Simulation summary

[DFT (r2SCAN)] Pb2MnWO6 (space group C2/m), up-up-down spin configuration: largest spin moment on one atom = 4.461 μB, energy relative to the parallel start = -13.17 meV per Mn atom
[AM05+SOC] Hf2VS6 (space group R-3): largest spin moment on one atom = 1.024 μB, largest orbital moment on one atom, in size = 0.013 μB